According to G0W0@r²SCAN (with r²SCAN's spin-orbit coupling added), NbOI2 (space group C2, monoclinic) has a computed spin-orbit-corrected G0W0 minimum direct gap of 1.84 eV and a lowest direct bandgap relative to the fundamental bandgap (one-shot GW with spin-orbit interaction) of 0.08 eV.
At the DFT-HSE06 level, VRbCs2Te4 (space group Pnma, orthorhombic) shows a computed lowest direct bandgap of 1.71 eV and a computed SOC-corrected band gap of 1.64 eV.
According to DFT-r2SCAN, Sc7O2N5 (space group R-3m, rhombohedral) has a G of 152 GPa and a Young's modulus E of 365 GPa.
At the DFT-r2SCAN level, InZr2C MAX phase (spin-orbit: if heavy) shows a r2SCAN electron-phonon resistivity at 300 K in the lowest-resistivity direction, including any SOC correction of 11.05 μΩ·cm, a resistivity anisotropy ρ_max/ρ_min (r2SCAN, with any spin-orbit correction) of 5.70, a phonon contribution to the resistivity at 77 K from Ziman's formula with the r2SCAN functional and any spin-orbit coupling (SOC) correction of 2.02 μΩ·cm, a relative increase in electron-phonon resistivity with temperature at 300 K in r²SCAN (spin-orbit correction included, if any) of 0.393 % per K, a r2SCAN Drude scattering time τ of electrons at 300 K, including any SOC correction of 21.8 fs and a plasma energy ħω_p calculated with r2SCAN, including any SOC shift of 3.83 eV.
According to DFT-PBEsol, Be12BC5 (space group P-3m1, trigonal) has a bulk elastic modulus of 195 GPa.
According to r²SCAN+rVV10, antiperovskite BiMg3N has a total magnetic moment per atom of 0.0 μB per atom.
According to DFT-r2SCAN, Ga2GeB2O8 (space group P21/c) has a total magnetic moment per atom of 0.0 μB per atom.
At the DFT (LDA) level, ScZr2Rh2PtIn3 (space group Amm2) shows a bulk elastic modulus of 150 GPa.
According to the Boltzmann equation for a metal (r²SCAN, scaled by Ziman's formula, with PBEsol's spin-orbit correction), Pt3TeSe3 (space group R3m, rhombohedral) (spin-orbit: if heavy) has a phonon contribution to the resistivity at 77 K from Ziman's formula with the r2SCAN functional and any spin-orbit coupling (SOC) correction of 5.12 μΩ·cm.
According to Boltzmann equation in PET-OMat, on a structure that the potential relaxed and DFT didn't, ThV2O6 (space group C2/m) (temperature: 300) has a relative coherence contribution to the lattice thermal conductivity at 300 K (BTE, machine-learned potential) of 7.04 %, a relative contribution of four-phonon processes to the scattering of heat-carrying modes at 300 K, from the Boltzmann transport equation with a machine-learned potential of 6.7 %, a mean free path above which phonons carry half of the heat at 300 K (Boltzmann transport, machine-learned potential) of 45.4 nm, a phonon thermal conductivity along a at 300 K from the BTE with MLIP force constants of 4.30 W m-1 K-1, a MLIP-BTE κl ∥ b at 300 K of 6.13 W m-1 K-1 and a lattice thermal conductivity κL in the c direction at 300 K from the phonon BTE with a machine learning interatomic potential of 4.52 W m-1 K-1.
At the DFT-r2SCAN level, AlLaTeO6 (space group P-6c2, hexagonal) shows a G of 59 GPa and a Young's modulus E of 157 GPa.
At the r²SCAN+rVV10 level, LaBiOSe2 (space group P4/nmm) shows a mean atomic volume of 25 Å³ per atom.